Simulation summary

transition-state theory on HSE06-D3(BJ)//r2SCAN+rVV10 with a CCSD(T) cluster correction gives the etch step (*O)2SiF2 + HF(g) + iPrOH(g) → (*O)SiF3 + *OH + CH3(CH(CH3)(OH))(g) (HF breaking the Si-O back bond, with iPrOH as the proton's relay; once the site has reacted with 1 HF) on OH-terminated amorphous SiO2 (4.1 OH nm⁻²) (Si site, starting coordination 2 F (1.57, 1.58 Å) + 2 O (1.60, 1.61 Å), rupture of the 1.61 Å bond, lateral cell area 1.45 nm²) (remark: r2SCAN+rVV10 missed its lab check on barriers; one patch of a glass that a learned potential made; one site of one small amorphous model; the products lie above the transition state; the surface is metastable, as it has a lower form) a common logarithm of the rate coefficient in s⁻¹ for crossing the barrier from the adsorbed state at 25 °C of 1.4, a common logarithm of the rate coefficient in s⁻¹ for crossing the barrier from the adsorbed state at 250 °C of 6.3 and a common logarithm of the rate coefficient in s⁻¹ for crossing the barrier from the adsorbed state at 600 °C of 8.9.